Simulation summary

| crystal | symmetry | theory | remark | magnetic moment per atom [μB/atom] | expt. |
|---|---|---|---|---|---|
| ZnSc₂O₄ | R3m | DFT-r2SCAN | - | 0.00 | - |
| Li₂CaGa₂ | I4/mmm | DFT-PBE | - | 0.00 | - |
| RbBaLaTi₃O₉ | Cm | DFT-r2SCAN | - | 0.00 | - |
| CsCuZrTe₃ | Cmcm | r2SCAN+rVV10 | - | 0.00 | - |
| Mg₂Zr₂S₅ | P3̄m1 | DFT-PBE | - | 0.00 | - |
| Re₂O₅(OH) | Amm2 | DFT-r2SCAN | - | 0.00 | - |
| CdGaAlTe₄ | I4̄ | DFT-HSE06 | - | 0.00 | - |
| HBTeO₄ | P1 | r2SCAN+rVV10 | - | 0.00 | - |
| LaBeSi | P6̄m2 | DFT-r2SCAN | - | 0.24 | - |
| Cs₂PdC₂ | P3̄m1 | r2SCAN+rVV10 | - | 0.00 | - |
| LaCo6Ni6B6 | R-3m | DFT-r2SCAN | - | 0.17 | - |
| CsHgBO₃ | P2₁3 | DFT-HSE06 | - | 0.00 | - |
| AlF3 | Fd-3m | DFT-r2SCAN | - | 0.00 | - |
| η-diiron carbide | - | DFT-r2SCAN | the magnetic order is undecided | 1.28 | Fe2C (χ, C2/c): saturation moment per atom = 1.17 μB |
| Y₅Ir₂Bi | I4/mcm | DFT-r2SCAN | - | 0.00 | - |
| NaTi2N3 | Cmc21 | r2SCAN+rVV10 | - | 0.00 | - |
| K₂LiNbO₄ | Pca2₁ | DFT-r2SCAN | - | 0.00 | - |
| Ba2InNbO6 | Fm-3m | DFT-r2SCAN | - | 0.00 | - |
| BaNbSbO₆ | Pc | DFT-r2SCAN | - | 0.00 | - |
| CaZnPH | P3m1 | DFT-HSE06 | - | 0.00 | - |
| Cs2BiReO6 | P-1 | DFT-r2SCAN | - | 0.00 | - |
| BaCdTi₂O₆ | R3 | r2SCANh | - | 0.00 | - |
| Rb2AgSbCl6 | I4/m | r2SCAN+rVV10 | - | 0.00 | - |
| Sr(HF)₂(HF₂)F | P1 | DFT-r2SCAN | - | 0.00 | - |
| LiLuHg₂ | Fm3̄m | DFT-r2SCAN | - | 0.00 | - |
| Pb₃O₂(OH)₂ | P4̄2₁c | r2SCAN+rVV10 | - | 0.00 | - |
| Nb₅V₈ | R3m | DFT-PBE | - | 0.00 | - |
| Cu₄TiTe₄ | P4̄3m | DFT-HSE06 | - | 0.00 | - |
| Ba₂TiWS₆ | P3̄m1 | r2SCAN+rVV10 | the magnetic order is undecided | 0.05 | - |
| TcRu2Si2 | I4mm | DFT-r2SCAN | - | 0.00 | - |
| BaAcTl₂ | P4/mmm | DFT-r2SCAN | - | 0.00 | - |
| Th₃N₄ (thorium(IV) nitride) | R3̄m | DFT-HSE06 | - | 0.00 | - |